DFT results

α-cristobalite SiO₂(101) with OSiMe3 and OH coverages of 2.4 and 2.4 nm⁻², surface C atom (bonded to 3 H, and to C of the adsorbate; 0.6 Å below the adsorbate-free surface's top heavy atom) beside reacted CO2 (turned into C2H3O2 (with CH3 from the slab, on Si)), surface concentration Γ = 0.61 nm⁻² | r2SCAN+rVV10 (remark: one of several forms of this termination; other products may be lower) | bonded C–H distance 1.09 angstrom | bond distance r(C–C) to the adsorbate 1.49 angstrom